First-principles data

W substituting for Ta (site 1 of 2) in YLuTa2O8 (space group C2) (1 in 4) was studied in SCAN, where its total spin moment ms of the cell equals 1 μB and its maximum spin magnetic moment on a single atom equals 0.732 μB.
A substitutional Li impurity at the Zn site (Li_Zn) in ZnCo2S4 (space group I41/amd, #141) (1/4 substitution) was studied in PBEsol (remark: doubtful: the moment doesn't fit the electron count, so bands are partly filled on this k-mesh), where its total spin moment ms of the cell equals 0.699 μB and its maximum spin magnetic moment on a single atom equals 0.063 μB.
A substitutional Sn impurity at the P site (Sn_P) (site 1 of 3) in Ga4P3As (space group R3m, #160) (1/12 substitution) was studied in PBEsol (remark: doubtful: the moment doesn't fit the electron count, so bands are partly filled on this k-mesh), where its total spin moment ms of the cell equals 0.556 μB and its maximum spin magnetic moment on a single atom equals 0.125 μB.
Within rSCAN, a neutral vacancy on the Ge sublattice (V_Ge) in beta-germanium nitride (space group P63/m, #176) (28 atoms/cell) is found to have a total spin moment ms of the cell of 4 μB and a maximum spin magnetic moment on a single atom of 0.706 μB.
A substitutional Mn impurity at the Si site (Mn_Si) in Ge7Si (space group P3m1, #156) (1/4 substitution) was studied in PBEsol+U (remark: doubtful: the moment doesn't fit the electron count, so bands are partly filled on this k-mesh), where its total spin moment ms of the cell equals 3.538 μB and its maximum spin magnetic moment on a single atom equals 4.073 μB.
A substitutional Hg impurity at the In site (Hg_In) (site 2 of 2) in ε-indium monoselenide (1/16 substitution) was studied in vdW-DF-C09 (remark: doubtful), where its total spin moment ms of the cell equals 0.000 μB and its maximum spin magnetic moment on a single atom equals 0.000 μB.
Neutral As on the Al site (As_Al) (next to 1 As and 3 Bi) in Al2AsBi (space group P3m1, #156) (36 atoms/cell) was studied in PBE (remark: doubtful), where its total spin moment ms of the cell equals 0.249 μB and its maximum spin magnetic moment on a single atom equals 0.029 μB.
A neutral vacancy on the Rb sublattice (V_Rb) (12-fold site) in Rb3TaO8 (space group I-42m, #121) (24 atoms/cell) was studied in PBEsol, where its total spin moment ms of the cell equals 1 μB and its maximum spin magnetic moment on a single atom equals 0.127 μB.
A neutral vacancy on the In sublattice (V_In) in InAl3N4 (space group P3m1, #156) (32 atoms/cell) was studied in r²SCAN (remark: doubtful), where its total spin moment ms of the cell equals 3 μB.
Neutral Si on the Ir site (Si_Ir) in IrCo3Si4 (space group R3, #146) (32 atoms/cell) was studied in PBE (remark: doubtful: the moment doesn't fit the electron count, so bands are partly filled on this k-mesh), where its total spin moment ms of the cell equals 0.691 μB and its maximum spin magnetic moment on a single atom equals 0.064 μB.
Within RPBE, neutral F at an interstitial site (F_i) in rutile titanium dioxide (24 atoms/cell) is found to have a total spin moment ms of the cell of 1 μB and a maximum spin magnetic moment on a single atom of 0.297 μB.
Within PBEsol, a neutral vacancy on the Al sublattice (V_Al) (site 1 of 2) in Ga2AlP3 (space group P3m1, #156) (36 atoms/cell) (remark: doubtful) is found to have a total spin moment ms of the cell of 0.121 μB and a maximum spin magnetic moment on a single atom of 0.021 μB.
A neutral vacancy on the Na sublattice (V_Na) in jadeite (NaAlSi2O6) (40 atoms/cell) was studied in PBE, where its total spin moment ms of the cell equals 1 μB and its maximum spin magnetic moment on a single atom equals 0.126 μB.
A neutral vacancy on the Ba sublattice (V_Ba) (20-fold site) in beta-K2SO4-type barium orthosilicate (28 atoms/cell) was studied in BLYP+D3, where its total spin moment ms of the cell equals 2 μB and its maximum spin magnetic moment on a single atom equals 0.452 μB.
A substitutional Pb impurity at the Cr site (Pb_Cr) in LiCrS2 (space group C2/m, #12) (1/8 substitution) was studied in revPBE (remark: doubtful: the moment doesn't fit the electron count, so bands are partly filled on this k-mesh), where its total spin moment ms of the cell equals 2.889 μB and its maximum spin magnetic moment on a single atom equals 2.889 μB.
Within PBEsol, a neutral S vacancy in MnS (space group R-3m) (28-atom cell) is found to have a total spin moment ms of the cell of 0.000 μB and a maximum spin magnetic moment on a single atom of 3.942 μB.